DFT results

(010) orthorhombic ordered Mg0.5Hg0.5S surface (space group Pmc21), 14.0 Å film | HSE06 | valence band maximum below the vacuum level 6.83 eV
(10-10) rhombohedral intermetallic CoNi3 surface (space group R-3m), 4.9 Å film | PET-OMat-S (machine-learned potential) | surface energy γ 2.40 J/m2
tetragonal ordered Hf0.5Ti0.5Ag (space group P4mm) | PBEsol | DOS within ~0.4 eV of E_F 0.567 states/eV per atom
Ti3Cu4Si2 (space group P-62m), (10-10) surface, 15.7 Å film | HISS | work function φ 3.56 eV
(100) tetragonal Ba2Ag2CoO2Se2 surface (space group I4/mmm), 8.1 Å film | SevenNet-0 (machine-learned potential) | surface energy γ 0.55 J/m2
Sn2GeSi (space group P21/m), (010) surface, 4.3 Å film, hydrogen-capped | WC | calculated band gap 1.83 eV
RhAsS (space group P213) | DSH | strong-absorption onset (α = 10 μm⁻¹) 2.278 eV | R(589 nm) 45.57 % | n(589 nm) 5.153 | k at 589 nm 0.073 | n(193 nm) 1.624 | k at 193 nm 2.689
rhombohedral intermetallic Rh3Sn4 (space group R-3m) | r2SCAN | atomic volume 20.1 Å3/atom
ScPd2Pb (space group Fm-3m), (110) surface, 4.7 Å film | r2SCAN+rVV10 | work function φ 3.92 eV
monoclinic HfZrTi2C2N2 (space group C2/m) | HSE06 (remark: doubtful: it includes the strain energy of another functional's geometry) | excess enthalpy over a mechanical mixture of R-3m HfTi3C2N2 and R-3m HfZr3C2N2 44.45 meV/atom
(010) monoclinic intermetallic Rh5Cu surface (space group C2/m), 5.6 Å film | HSE06 (remark: doubtful: it includes the strain energy of another functional's geometry) | surface energy γ 2.35 J/m2
(110) tetragonal intermetallic ZrNbMn2 surface (space group P4/mmm), 6.5 Å film | PBEsol | mean NN distance 2.590 Å | slab thickness between the outermost nuclei 4.768 Å | minimum atomic pair distance r_min 2.497 Å